At the r²SCAN+rVV10 level, AlInPd3Pt (Pmn2_1) shows an average volume per atom of 15.4 Å^3/atom.
According to GGA-PBEsol, a (11-20)-oriented Ga2IrLa6 surface (P-62m) has a specific surface energy of 0.92 J/m².
At the RPBE level, the (11-20) surface of Pt2BiSb (P-6m2) shows a RPBE adsorption energy of H of -0.10 eV.
According to r²SCAN, EuMg8O16Sr7 (Pm) has an average volume per atom of 13.2 Å^3/atom.
At the r²SCAN level, B4CKN3 (P6_3/mmc) shows a ρ of 1.87 g/cm3, an E_hull (compound itself excluded from the hull) of 19 meV per atom and an atomization energy per atom of 6.29 eV atom⁻¹.
At the r²SCAN+rVV10 level, CuGdHg30S24Se8 (Cm) shows a ρ of 7.55 g/cm3, an E_hull (compound itself excluded from the hull) of 60 meV per atom and an atomization energy per atom of 2.24 eV atom⁻¹.
According to r²SCAN, BiO4V (P2_1/m) has a net spin moment of 0.00 μ_B/atom.
According to rev-vdW-DF2, BiSc4Se3 (P4/nmm) has a ρ of 5.95 g/cm3, an E_hull (compound itself excluded from the hull) of 68 meV per atom and an electronic density of states at the Fermi level N(E_F) of 0.56 per eV per atom.
At the r²SCAN+rVV10 level, a (10-11)-oriented AgAsK4Se surface (R3m) shows a specific surface energy of 0.26 J/m².
At the HSE level, HfO6Ti2 (C2/m) shows a theoretical smallest direct gap of 4.57 eV.
At the r²SCAN+rVV10 level, In4GaAs5 (I-4) shows a ρ of 5.57 g/cm3, an E_hull (compound itself excluded from the hull) of 3 meV per atom and an atomization energy per atom of 3.26 eV atom⁻¹.
At the RPBE level, a (110)-oriented AsB2Ni5Zn2 surface (P4/mbm) (slab: large) shows a RPBE adsorption energy of H of -0.05 eV, a ΔE_CO* (RPBE) of -0.79 eV and a ΔE_H* − ΔE_CO* from RPBE of 0.74 eV.
According to r²SCAN, the (0001) surface of CoNi2Si6 (P-3m1) (remark: on (0001), O next to Si, H to Ni) has a dissociative adsorption barrier of gas-phase H2O (r2SCAN) of 0.26 eV, an activation barrier E_a for H2O(ads) dissociation calculated with the r2SCAN functional of 0.44 eV and a r2SCAN transition-state energy for H2O dissociation of 0.26 eV.
According to r²SCAN+U, FLa4NO12Ti4 (F-43m) has an average volume per atom of 13.0 Å^3/atom.
At the r²SCAN level, a neutral N vacancy in Ca4ReN4 (P-1) shows a vacancy-induced change in total magnetic moment of 0.97 Bohr magnetons.
According to r²SCAN+rVV10, CdTe2 (Pnnm) has an average volume per atom of 31.7 Å^3/atom.
At the r²SCAN level, Al7BeO48Ta16 (Amm2) shows an average volume per atom of 10.7 Å^3/atom.
According to HSEsol, Ag24BiO32P7 (I23) has a net spin moment of 0.00 μ_B/atom.
At the G0W0 with spin-orbit coupling level, Li4ZrO4 (Cmcm) shows a theoretical energy band gap of 7.08 eV.
According to r²SCAN+rVV10, CuIn3P2Te2 (P-4m2) has a net spin moment of 0.00 μ_B/atom.
At the r²SCAN level, CeO16Th7 (Fmmm) shows a modulus of elasticity in shear of 91 GPa and a Young's modulus (Y) of 237 GPa.
At the r²SCAN level, a (10-12)-oriented Cu2Ni3Sc surface (P6_3mc) (no spin) shows a specific surface energy of 1.99 J/m².
According to r²SCAN, B2HfO5 (C2/c) has a modulus of elasticity in shear of 64 GPa and a Young's modulus (Y) of 159 GPa.
At the GGA-PBEsol level, KO3Ti2 (P-3m1) shows a bulk modulus of 151 GPa.
According to r²SCAN+rVV10, the (100) surface of Ag2MgCl4 (Fd-3m) has a specific surface energy of 0.38 J/m².
At the r²SCAN+rVV10 level, Ga3Hf6N4Na2 (P3m1) shows a theoretical energy band gap of 0.00 eV.
At the r²SCAN level, AsCu24S2Se9 (P1) shows a ρ of 6.67 g/cm3, an E_hull (compound itself excluded from the hull) of 38 meV per atom, an atomization energy per atom of 3.59 eV atom⁻¹ and an electronic density of states at the Fermi level N(E_F) of 0.17 per eV per atom.
According to HSE, Mo3Nb2O14 (Imm2) has a theoretical energy band gap of 2.48 eV.
According to r²SCAN, a (001)-oriented In24ORa27RbSe19 surface (Cm) has a r2SCAN molecular adsorption energy of H2 of -0.09 eV.
At the r²SCAN level, IrMg3O6 (R-3) shows a particle elongation (Gibbs–Wulff construction) of 1, a degree of flatness of the equilibrium particle shape of 1.02, a Wulff-shape surface energy Σγ_hkl A_hkl/ΣA_hkl of 1.25 J/m² and an energy of formation of a 5 nm nanocrystal of -1.957 eV atom⁻¹.
According to r²SCAN (on a learned potential's structures, which DFT didn't relax again where its forces were small, with any size correction from that potential's own relaxations), La2MgO4 (I4/mmm) (ion: O, by: vacancy, directions: 1) (remark: here with no correction for the supercell's size) has an O vacancy migration barrier along the lowest-energy path of 0.25 eV.
At the r²SCAN level, the (211) surface of rock-salt MnN (Fm-3m) shows a work function of 4.71 eV.